Computed values

MgMn3Hg2Te6 (C2) by r²SCAN -> largest spin moment on one atom 4.436 μB
KBa2BiO5 (Immm, #71), (010)-plane biaxial strain: -0.5% by LDA -> electron effective mass 0.62 electron masses
Ca6SnSiO2 (P4/mmm, #123), P4/mmm ordered phase, 67% dissimilar pairs by r²SCAN -> volume 21.7 Å³ per atom
Hf3ZrO8 (I-42m, #121), (001)-plane biaxial strain: +2% by vdW-DF-cx -> energy relative to the unstrained cell 15.73 meV/atom, mean in-plane stress, positive in tension 11.03 GPa
CaMnF6 (P312) by WC -> largest spin moment on one atom 2.671 μB
Ni3Ag6InSb (Cm), +1% uniaxial strain along [010] by HSE06 -> density of states within about 0.4 eV of the Fermi level 0.321 states/eV per atom
Sc5RuAu4 (P4/mmm, #123) by LAK (remark: doubtful: it includes the strain energy of another functional's geometry) -> formation energy -0.76 eV per atom
Mo6SnSi (P4/mmm, #123) by r²SCAN -> lattice constant a 4.351 Å, lattice constant c 6.625 Å, density 9.566 g/cm³, mean distance to the nearest neighbour 2.698 Å
Hf2FePtSb2 (I-42d, #122) by r²SCAN (remark: doubtful) -> electron effective mass 2.52 electron masses
bcc V, (111)-plane biaxial strain: -2% by r²SCAN -> density of states within about 0.2 eV of the Fermi level 1.694 states/eV per atom, mean Fermi velocity 4.032 10⁵ m/s, energy relative to the unstrained cell 3.754 meV/atom, mean in-plane stress, positive in tension -2.767 GPa
H6SeSBr2 (R3m, #160) by rev-vdW-DF2 -> volume 15.7 Å³ per atom
Zn3SeTe2 (C222), +1.5% biaxial strain in the (001) plane, other dimensions held by PBE0 -> calculated band gap 1.58 eV